Calculated properties

## Si(100)-(2×1), with one H on each dimer atom, after adding 5.1 HF per nm², one impact of a neutral 25 eV Ar atom, straight down the normal, aimed 1.55 Å off the F atom sitting 0.4 Å above the top and 1.44 Å off the Si atom sitting 0.5 Å below the top, slab at 0 K, at the point of strongest force on the projectile
RPBE on r²SCAN geometries results
remark: not checked against measurements; one trajectory, not a mean
system potential energy measured from that of the unperturbed target and the free projectile: 4.68 eV

## a-SiO2 with F (reconstructed), one impact of a neutral 25 eV Kr atom, 0° incidence (along the normal), aimed 0.1 Å from the top Si atom, passing an F 0.8 Å above the top at 0.89 Å and an Si 0.4 Å below the top at 0.10 Å, slab temperature 0 K, at the time the force on the projectile peaks
RPBE on r²SCAN geometries results
remark: not checked against measurements; one trajectory, not a mean; a learned potential made the glass
system potential energy measured from that of the unperturbed target and the free projectile: 11.40 eV

## reconstructed bare β-Si3N4(0001), one impact of a neutral 50 eV Ar atom, incident at 75° from the normal, on a line that passes 0.98 Å from N at the top and 1.38 Å from Si 0.6 Å below the top, slab at 0 K, at the moment of the greatest force on the projectile
HSE06 on r²SCAN geometries results
remark: not checked against measurements; one trajectory, not a mean
system potential energy measured from that of the unperturbed target and the free projectile: 8.75 eV

## fluorinated monoclinic HfO2(-111), with 18.3 F per nm², one impact of a neutral 75 eV Ar atom, incident along the normal, aimed at a point 0.1 Å from the highest Hf atom, on a line that passes 0.54 Å from F 1.8 Å above the top and 0.10 Å from Hf at the top, slab at 0 K, at the moment of the greatest force on the projectile
r²SCAN+rVV10 on r²SCAN geometries results
remark: not checked against measurements; one trajectory, not a mean
system potential energy measured from that of the unperturbed target and the free projectile: 22.23 eV